Simulation summary

r²SCAN+rVV10//rev-vdW-DF2 predicts that the reaction Ti(N(CH3)2)3(Cp)* → Ti(N(CH3)2)2(Cp)* + N(CH3)2* on Si-terminated C54-TiSi2(111) (remark: the same calculation in rev-vdW-DF2 missed its lab check) has an ETS − EIS, with the adsorbed reactant as initial state of 0.80 eV and a transition-state level on the energy profile, with the gas-phase reactant as zero of -0.55 eV.
r²SCAN-D4//PBE0-D3(BJ) predicts that the gas-phase reaction ZrCp2(OtBu)2 → ZrCp2(OH)(OtBu) + Me2C=CH2 (remark: not checked against measurements) has a ΔH‡ (298 K), one step of 225.7 kJ mol⁻¹.
optB86b-vdW on r²SCAN geometries gives vacancy-assisted copper migration in Nb4N3 (space group I4/mmm, no. 139) (occupying the Nb lattice site, associated with a missing Nb atom) (remark: not checked against measurements) a solute–vacancy binding energy (positive = attractive) of 0.19 eV.
DFT (r2SCAN) gives yttrium at the zinc position in ordered inverse spinel zinc orthostannate (space group P4122, no. 91) (4c site, 4-fold coordinated by oxygen, average site–O distance 1.99 Å) a closest yttrium–oxygen distance, charge state +1 of 2.11 Å and an yttrium displacement from the lattice site in the +1 charge state of 0.02 Å.
r²SCAN+rVV10 on rescaled rev-vdW-DF2 geometries predicts that the Si-terminated NbSi2(10-12) surface with one Si atom at 1.9 Å depth replaced by Sb (remark: the same calculation in rev-vdW-DF2 missed its lab check on pure metals) has an E_form(Sb_Si) with respect to SbH3(g) − 3/2 H2(g) and solid Si of -0.08 eV and an E_seg (vs. equivalent site 4.1 Å deep, negative when this site is preferred) of -0.07 eV.
CCSD(T)//ωB97X-D3(BJ) gives H atom loss from gaseous IrH(CO) to form Ir(CO) (remark: not checked against measurements; includes a large, rough spin-orbit shift) a bond dissociation energy (BDE) at 0 K of 2.81 eV.
r²SCAN+rVV10//rev-vdW-DF2 predicts that the reaction SiI* → I* + Si* on Si-terminated Mo3Si(110) (remark: not checked against measurements) has a reaction energy relative to isolated adsorbed species, without coadsorbate interactions of -0.35 eV.
harmonic transition-state theory on RPBE//rev-vdW-DF2 predicts that SiFN(CH3)2* ⟶ SiN(CH3)2* + F* at the Si-terminated (011) facet of IrSi (lattice constants b < a < c) has a log10 kf(200 °C) in s⁻¹ of 6.7, a log10 kf(300 °C) in s⁻¹ of 8.0, a log10 kf(400 °C) in s⁻¹ of 8.9 and a base-10 logarithm of the per-site reverse rate constant in s⁻¹ at 300 °C and unit coverages of 11.1.
PBE0-D3(BJ) gives gaseous NbCl4Br a μ of 0.31 D, a highest occupied molecular orbital (HOMO) energy of -8.77 eV, a calculated HOMO-LUMO separation of 4.49 eV, a zero-point vibrational energy (ZPVE) of 16.5 kJ mol⁻¹, a S°(298 K) of 413 J/(mol K) and a harmonic wavenumber of the strongest infrared band of 402 cm⁻¹.
PBEsol on r²SCAN geometries gives Ir_Zr in a-Ru50Zr50 (sample mean, one value per site) (remark: not checked against measurements; a learned potential made the glass; only 1 site gave a value) an E_f of the substitutional defect relative to bulk Ir and bulk Zr of 1.21 eV.
DFT (r2SCAN) predicts that osmium at the zirconium position in baddeleyite (zirconia) (spin-polarized, total moment 2 μB at charge state 0 and 1 μB at charge state -1) (remark: such values missed their lab check) has a Franck–Condon shift dFC in charge state 0, from the geometry of charge state -1 of 0.74 eV, an electron–phonon coupling strength (Huang–Rhys factor) in charge state 0, from the geometry of charge state -1 of 13, a 1D effective phonon energy ħΩ, charge 0, 0/-1 CCD of 46 meV, a Franck–Condon shift dFC in charge state -1, from the geometry of charge state 0 of 0.73 eV, an electron–phonon coupling strength (Huang–Rhys factor) in charge state -1, from the geometry of charge state 0 of 13 and a 1D effective phonon energy ħΩ, charge -1, 0/-1 CCD of 44 meV.
LAK with a full core hole on r²SCAN geometries predicts that an O atom (neighbours In at 2.14 Å (which has 5 O), In at 2.18 Å (5 O), In at 2.22 Å (4 O), In at 2.23 Å (5 O); 2.48 Å from the defect) at an O vacancy (charge 0; the missing O was bonded to 3 In; nearest metals In at 1.5 Å, In at 1.9 Å, In at 2.9 Å, In at 3.5 Å and In at 3.7 Å) in a-InGaZnO (In:Ga:Zn = 4:1:1) (remark: such values missed their lab check; a learned potential made the glass; the structure isn't a minimum in HSE06) has an E_onset(with defect) − E_onset(without defect) for the same atom's O K-edge absorption of -0.38 eV and an O K-edge absorption centroid shift relative to the same atom without the defect of -0.24 eV.
RPBE//rev-vdW-DF2 predicts that cyclo[C(CH(CH2)2)CHCC(CH3)(O)CHCH](ads) + O(ads) → cyclo[C(CH(CH2)2)CCHC(CH3)(O)CCH](ads) + OH(ads) on Ru(10-15) (remark: not checked against measurements) has a reaction energy relative to isolated adsorbed species, without coadsorbate interactions of 0.43 eV.
r²SCAN+rVV10//rev-vdW-DF2 gives CCCO adsorbed on the Cu(111) surface (remark: the same calculation in rev-vdW-DF2 missed its lab check) a formation energy taking CH4(g), H2O(g) and H2(g) as reference states of 6.95 eV.
B3LYP-D4/C-PCM predicts that the second transition state for Si–O bond breaking in SiO2 wet etching by aqueous HF with H3O⁺ (cluster model Si(OSiH3)2(OH)-OH) (3 further explicit waters, etchant at 1 mol/L, its parts already together, associative path; at this point: H transfer) has a d(Si–O) for the bond to the leaving group of 1.662 Å and a magnitude of the imaginary wavenumber of 518 cm⁻¹.
LAK + Boltzmann transport with a constant relaxation time predicts that LuNiPb (space group P-62m, no. 189) (structure optimized with r2SCAN) (remark: the same calculation in r2SCAN missed its lab check on Hall coefficients for a constant mean free path; so anisotropic that a polycrystal's value can lie far from the mean) has an ordinary RH at 295 K (H ∥ a, low-field limit, negative if electron-like) of 2.99 ×10⁻¹⁰ m³/C, a low-field ordinary RH (295 K, H ∥ c) of 52.7 ×10⁻¹⁰ m³/C and an ordinary Hall effect (OHE) coefficient averaged over orientations at 295 K (weak field, negative for electrons) of 19.6 ×10⁻¹⁰ m³/C.